{"compound": "Ti4NiAg5(001) surface", "space_group": "P4/mmm", "method": "r²SCAN", "surface energy [J/m2]": 0.96}